Simulation summary

Calculations on the reaction GeH3SiH3(g) + H* → GeH3* + SiH4(g) (exchange with a surface group; the molecule's Ge atom gives one of its own H atoms to the leaving group, and takes the surface's) at a surface Si atom on hydrogen-terminated Si(001)-2×1 surface (2.36 nm² cell) with HSE06-D3(BJ)//r²SCAN+rVV10 with a CCSD(T) cluster correction (remark: not checked against measurements) yield an energy of adsorption of the unreacted species (exothermic taken as negative) of -0.49 eV, an energy of the separated products relative to the separated reactants of -0.40 eV, a ΔE_rxn from separated reactants to products still adsorbed on the surface of -0.61 eV and a desorption energy of the gaseous byproduct of 0.21 eV.
With PBEsol ΔSCF on r²SCAN+rVV10 geometries, we obtain for a C atom (bonded to H and 2 C, and to Mo of the surface; C-C 1.43 to 1.46 Å, C-surface Mo 2.25 Å; one of 2 alike) of intact adsorbed benzotriazole on adsorbate-free Mo (110) facet (coverage 0.89 per nm²) (remark: not checked against measurements) a core-level C 1s binding-energy shift (relative to C bonded to H and 2 C in gaseous benzotriazole, a mean over 2 such atoms, after adding the adsorbate-free surface's work function) of -1.72 eV.
Calculations on CH2CCHC on O-precovered Ir(111) (3.9 O/nm²) (1.03 nm² cell) with rev-vdW-DF2 (remark: this method missed its lab check on clean surfaces) yield a change in adsorption energy relative to the clean surface (positive = weaker binding) of 0.39 eV.
Calculations on HCHO* → HCO* + H* on acac-precovered Ru(0001) (2.5 acac/nm²) (1.59 nm² cell, acac: acetylacetonate) with harmonic transition-state theory on RPBE//rev-vdW-DF2 (remark: an adsorbed state may be short-lived) yield a log10(k_rev/s⁻¹) at 300 °C, per site at unit coverages of 3.4.